DFT results

According to the study of a defect (r2SCAN+rVV10, against HSE06's band edges), Fe<sub>i</sub> in ordered Mg<sub>0.25</sub>Hg<sub>0.5</sub>Cd<sub>0.25</sub>S (#121) has a defect's formation energy in mid-gap, under the growth that favours it of 0.97 eV and an interstitial's formation energy in mid-gap, from its element of 0.23 eV. According to DFT-r2SCAN, DyPdAuSi2 (I-4m2) (remark: 4f moments left out) has a net moment of 0.00 μB/atom.